At the r2SCAN level, Ba<sub>2</sub>AuAl<sub>2</sub> (space group C2/c) shows an ε<sub>2</sub>^inter(3 eV) of 10 and an ε<sub>2</sub>^inter(5 eV) of 4.2.

According to r²SCAN+U, Sr<sub>2</sub>CuO<sub>2</sub>(CO<sub>3</sub>) (space group I-42m) has a principal component of the electric field gradient at the strontium site of 2.88 ×10²¹ V/m², an EFG asymmetry (Sr) of 0.73, an absolute value of the nuclear quadrupole coupling constant of strontium of 21.2 MHz, a highest zero-field quadrupole resonance frequency of the Sr nuclei of 3.38 MHz, a principal component of the electric field gradient at the carbon site of 3.29 ×10²¹ V/m² and an EFG asymmetry (C) of 0.00.

At the r2SCAN level, CoNiP (space group F-43m) shows a G-modulus of 100 GPa, a Young's modulus of 257 GPa, a Poisson's ratio (μ) of 0.29, a crystal density of 7.18 g/cc, a B of 201 GPa and an elastic anisotropy (universal index) of 0.00.

According to r2SCAN, Ca<sub>2</sub>YPaO<sub>6</sub> (space group R3) has a calculated bandgap of 3.86 eV.

At the r2SCAN level, LiBaLaTeO6 (space group F-43m) shows an absolute value of the nuclear quadrupole coupling constant of oxygen of 5.28 MHz and a highest zero-field quadrupole resonance frequency of the O nuclei of 1.49 MHz.

At the r²SCAN shifted to the HSE06 gap level, K<sub>2</sub>Ca<sub>2</sub>PoO<sub>6</sub> (space group C2/m) shows an E<sub>onset</sub> (direct absorption, α = 1/μm) of 3.65 eV, a calculated E<sub>onset</sub> − E<sub>g</sub> of 0.44 eV, an E<sub>onset</sub> (direct absorption, α = 10/μm) of 3.84 eV, a direct absorption coefficient at 589 nm of 0.00 per μm and an ideal solar cell efficiency for a 0.5 μm thick absorber with direct absorption only of 0.8 %.

According to r2SCAN, Sc<sub>8</sub>CTe<sub>4</sub>Se<sub>3</sub> (space group R-3m) has a resistivity × MFP, worst axis of 67.0 ×10⁻¹⁶ Ω m².

According to r²SCAN+U+rVV10, ordered VI<sub>1.5</sub>Br<sub>1.5</sub> (space group Pm) has a hole effective mass along the c axis of 1.6 m_0, an effective mass of holes normal to the (100) plane of 2.5 m_0 and a hole effective mass along b of 2.5 m_0.